DFT results

| Compound | Symmetry | System | Functional | Remark | Result |
|---|---|---|---|---|---|
| Ca4SeTe3 | Cmmm | P substituting for Te (site 2 of 2), 16.7% P | r²SCAN+rVV10 | - | calculated max. energy gap near EF 1.689 eV; calculated gap between the highest occupied and lowest unoccupied levels 0.000 eV |
| hexagonal NbMo₃S₄Se₄ | P6̄m2 | neutral Se vacancy (next to 3 Mo), 36-atom simulation cell, with respect to the elemental phases | r²SCAN+D3(BJ) | - | defect formation enthalpy ΔHf 3.16 eV |
| hexagonal Zr₆VGa₂(101̄0) slab | P6̄2m | film thickness 19.6 Å | r²SCAN | - | D(E) averaged from about 0.2 eV below to about 0.2 eV above EF 0.940 states/eV per atom |
| CdSiP2 | I-42d | Be substituting for Cd, 1 in 8 | r²SCAN | - | energy of substitution 0.13 eV |
| cubic NbRhCoGa | F4̄3m | - | BEEF-vdW | doubtful: it includes the strain energy of another functional's geometry | heat of formation -0.38 eV atom⁻¹ |
| trigonal TiNb₂Ru₃(101̄0) slab | P3̄m1 | film thickness 11.4 Å | r²SCAN | - | ⟨dNN⟩ 2.580 Å; height difference between the highest and lowest nuclei in the film 10.05 Å; minimum nearest-neighbour distance 2.434 Å |
| orthorhombic Mo₃VSe₈ | Pmm2 | S substitutional on Se (site 2 of 4), 12.5% S doping | BEEF-vdW | - | D(E) averaged from about 0.4 eV below to about 0.4 eV above EF 0.364 states/eV per atom |
| Ti3Nb13 | Amm2 | Hf substituting for Nb (site 2 of 7), 7.69% Hf | GGA-PBEsol | - | D(E) averaged from about 0.4 eV below to about 0.4 eV above EF 1.488 states/eV per atom |
| Y2Pt4InGa | P-3m1 | (10-10) surface, 3.8 Å film | HSE | doubtful: it includes the strain energy of another functional's geometry | surface formation energy 1.81 J m⁻² |
| orthorhombic Ir₁₃AuRh₂ | Pmma | middle impurity pair | HSEsol | - | D(E) averaged from about 0.4 eV below to about 0.4 eV above EF 0.670 states/eV per atom |
| WCoGe2Si2 | P4/mmm | - | PBEsol+DMFT | - | highest long-lived on-site d-electron moment in the paramagnetic (PM) phase 0.104 Bohr magnetons; largest instantaneous d-shell magnetic moment 1.361 Bohr magnetons |
| In₃SeF₇ | - | neutral F vacancy (site 1 of 3) in a sheet, 33-atom host supercell | WC | doubtful | net spin magnetization integrated over the cell 0.500 Bohr magnetons; largest single-site spin moment (m_max) 0.042 Bohr magnetons |
| Ni2CuAl2 | R3m | neutral Al vacancy (next to 6 Al, 3 Cu and 3 Ni), 35-atom cell, from the pure elements | r²SCAN+rVV10 | - | defect formation enthalpy ΔHf 1.49 eV |
| hexagonal Zr₂Co₃Al | P6₃/mmc | - | HISS | doubtful: the average over energy may be far from the value at the Fermi level itself, and can even change the other way | D(E) averaged from about 0.4 eV below to about 0.4 eV above EF 0.451 states/eV per atom |
| hexagonal Mg₃La₃PdIn₂(101̄0) slab | P6̄2m | film thickness 13.2 Å | r²SCAN | - | D(E) averaged from about 0.2 eV below to about 0.2 eV above EF 1.063 states/eV per atom |
| SbTeCl | P3m1 | sheet, 1 layer | LDA+SOC | doubtful | valence band maximum below the vacuum level 6.80 eV |
| orthorhombic InB₃P₂As₂ | Amm2 | Cd substitutional on In, 25% Cd doping | r²SCAN | - | lattice parameter along the a axis 3.448 Å; lattice parameter b 7.209 Å; c lattice constant 10.34 Å; doped-site bond distance d_avg, averaged over the 4 nearest neighbours 2.396 Å; ΔV_atom/V_atom -0.711 % |
| Mg3Lu3Ir2Au | P-62m | - | r²SCAN | - | density 10.82 g/cm^3; ⟨dNN⟩ 2.798 Å; lattice parameter along the a axis 7.243 Å; c lattice constant 3.983 Å; average distance between Lu and its 11 nearest neighbours 3.114 Å |
| Al6PAs3Sb2 | P3m1 | neutral Sb vacancy (site 1 of 2), 48-atom cell | r²SCAN | - | largest single-site spin moment (m_max) 0.112 Bohr magnetons |
| trigonal RaPbTeO₆(112̄0) slab | P312 | film thickness 5.5 Å | r²SCAN+rVV10 | - | electron affinity 5.12 eV |
| orthorhombic In₂Al₂GaAs₄Sb | Imm2 | - | HSE | - | cell volume per atom 26.2 Å3/atom |
| hexagonal Nb₄GeC₂Sb(112̄0) slab | P6̄m2 | film thickness 4.9 Å | vdW-DF2 | - | calculated energy gap 0.00 eV |
| tetragonal YTiNbIr₂ | I4̄m2 | Au substitutional on Ir, on 1 of 10 sublattice sites | r²SCAN+SOC | - | D(E) averaged from about 0.4 eV below to about 0.4 eV above EF 0.651 states/eV per atom |
| BaAuGe | P213 | - | r²SCAN+rVV10 | - | D(E) averaged from about 0.4 eV below to about 0.4 eV above EF 0.451 states/eV per atom |
| K2NiF4-type Ca2SiO4 | I4/mmm | Ag substituting for Ca, 1 in 10 | r²SCAN | - | net spin magnetization integrated over the cell 1 Bohr magnetons; largest single-site spin moment (m_max) 0.292 Bohr magnetons |
| HfZrTaS6 | P312 | neutral S vacancy, 27-atom cell | DFT-LDA | - | D(E) averaged from about 0.4 eV below to about 0.4 eV above EF 0.428 states/eV per atom |
| AlB2-type vanadium diboride | - | Cl substitutional on B, on 1 of 16 sublattice sites | WC | - | D(E) averaged from about 0.4 eV below to about 0.4 eV above EF 0.468 states/eV per atom |
| K₂NaScF₆ | - | (100)-cut slab, t ≈ 12 Å, outermost F atoms replaced with Br | N12 | - | electron affinity 3.52 eV |
| tetragonal SrZnCl₄(001) slab | I4₁/a | film thickness 7.1 Å | GGA-PBEsol | - | surface formation energy 0.21 J m⁻² |
| triclinic RbCN₄HO | P1̄ | - | GGA-PBEsol | - | calculated max. energy gap near EF 3.878 eV; calculated gap between the highest occupied and lowest unoccupied levels 3.878 eV |
| tetragonal Ta₄CuTe₄Se₄ | I4̄m2 | - | r²SCAN | - | D(E) averaged from about 0.4 eV below to about 0.4 eV above EF 0.661 states/eV per atom |
| tetragonal CrIr₂Rh | I4̄m2 | neutral Rh vacancy, 32-atom host supercell | r²SCAN | - | D(E) averaged from about 0.4 eV below to about 0.4 eV above EF 0.963 states/eV per atom; spin polarization ratio near the Fermi energy 11.83 %; net spin magnetization integrated over the cell 17.37 Bohr magnetons; largest single-site spin moment (m_max) 2.660 Bohr magnetons |